Computed values

transition-state theory on PBEsol with r2SCAN+rVV10's prefactor gives a Fe adatom on Au(111) (remark: the same calculation in r2SCAN+rVV10 missed its lab check on barriers; only a scale, as the barrier is under 3 kT) a k_hop per path along the easiest direction (T = 250 °C) of 2.2e+11 s⁻¹ and a k_hop per path along the easiest direction (T = 400 °C) of 4e+11 s⁻¹.